DFT results

RhNiMg4(110) surface [I422], NSP calculation by r²SCAN+rVV10 → surface energy σ 1.34 J/m²
15R-ZnS(11-23) surface [R3m] by DFT-r2SCAN → surface energy σ 0.67 J/m²
GaCa2SbO6(011) surface [P21/c] by DFT-r2SCAN → surface energy σ 1.55 J/m²
Sn3CrAg8Te4S8(011) surface [Fmm2] by r²SCAN+rVV10 (remark: may be polar) → surface energy σ 0.40 J/m²